First-principles data

ZrNiIn in P-62m by r2SCAN -> ΔH<sub>f</sub> -0.48 eV/atom
LiFe2F6 in P42nm by r2SCAN+U -> ΔH<sub>f</sub> -2.74 eV/atom
Cu2CdGeTe4 in I-42m by r2SCAN+rVV10 -> ΔH<sub>f</sub> -0.20 eV/atom
TiNbSbO6 in Cc by r2SCAN -> ΔH<sub>f</sub> -2.63 eV/atom
CaTcO<sub>3</sub> in Pnma by r2SCAN -> ΔH<sub>f</sub> -2.43 eV/atom
NaCl-type YS by r2SCAN -> ΔH<sub>f</sub> -2.26 eV/atom
α-P<sub>4</sub>S<sub>5</sub> by r2SCAN+rVV10 -> ΔH<sub>f</sub> -0.19 eV/atom; vs expt.: formation enthalpy -72.8 kcal/mol (298 K)
GeAs<sub>2</sub>Se<sub>4</sub> in R-3m by vdW-DF-cx -> ΔH<sub>f</sub> -0.16 eV/atom
BaCu2O4 in Cmmm by r2SCAN+U -> ΔH<sub>f</sub> -1.43 eV/atom
Nb<sub>3</sub>SiC in Cmcm by r2SCAN+rVV10 -> ΔH<sub>f</sub> -0.73 eV/atom
LiSrAs in Pnma by r2SCAN -> ΔH<sub>f</sub> -1.21 eV/atom
W<sub>3</sub>MnB<sub>4</sub> in Pmm2 by r2SCAN -> ΔH<sub>f</sub> -0.40 eV/atom
Hg<sub>4</sub>BeSe<sub>5</sub> in I-4 by r2SCAN+rVV10 -> ΔH<sub>f</sub> -0.36 eV/atom
Hf<sub>6</sub>C in P-31m by r2SCAN -> ΔH<sub>f</sub> -0.28 eV/atom
Ga<sub>2</sub>SiTe in P-4m2 by HSE06 -> ΔH<sub>f</sub> -0.19 eV/atom
LiY2AlO in P4/mmm by r2SCAN -> ΔH<sub>f</sub> -1.50 eV/atom
Zr<sub>4</sub>FeN<sub>2</sub> in Cmcm by r2SCAN -> ΔH<sub>f</sub> -1.16 eV/atom
RhAsS in P2<sub>1</sub>3 by r2SCAN -> ΔH<sub>f</sub> -0.74 eV/atom
CsAuTe in Pmma by rev-vdW-DF2 -> ΔH<sub>f</sub> -0.70 eV/atom
Nb<sub>2</sub>AsO<sub>6</sub>F in Imma by r2SCAN -> ΔH<sub>f</sub> -2.25 eV/atom
Sb2Se in P-3m1 by r2SCAN+rVV10 -> ΔH<sub>f</sub> -0.14 eV/atom
PdTeBr<sub>2</sub> in P-1 by r2SCAN+rVV10 -> ΔH<sub>f</sub> -0.43 eV/atom
Ti<sub>6</sub>Ga<sub>2</sub>N in P4/mmm by r2SCAN -> ΔH<sub>f</sub> -0.75 eV/atom
Y<sub>3</sub>Sc<sub>2</sub>Al<sub>3</sub>O<sub>12</sub> in Ia-3d by r2SCAN -> ΔH<sub>f</sub> -3.71 eV/atom
Zr2P in P-62m by r2SCAN -> ΔH<sub>f</sub> -1.14 eV/atom
Mn<sub>4</sub>RuGa<sub>5</sub> in P4/mmm by r2SCAN -> ΔH<sub>f</sub> -0.22 eV/atom
Hf<sub>5</sub>GaSn<sub>3</sub> in P6<sub>3</sub>/mcm by PBEsol -> ΔH<sub>f</sub> -0.55 eV/atom
K<sub>2</sub>NaAlAs<sub>2</sub> in Ibam by r2SCAN -> ΔH<sub>f</sub> -0.73 eV/atom
MgPt<sub>3</sub>Ga<sub>3</sub> in R-3 by r2SCAN -> ΔH<sub>f</sub> -0.71 eV/atom
Cu<sub>2</sub>GeTeSe<sub>2</sub> in Cmc2<sub>1</sub> by HSEsol -> ΔH<sub>f</sub> -0.29 eV/atom
Al<sub>2</sub>MoO<sub>6</sub> in P4<sub>2</sub>/mnm by HSE06 -> ΔH<sub>f</sub> -2.52 eV/atom
Hf<sub>3</sub>Cu<sub>4</sub>Ga<sub>4</sub> in Immm by r2SCAN -> ΔH<sub>f</sub> -0.41 eV/atom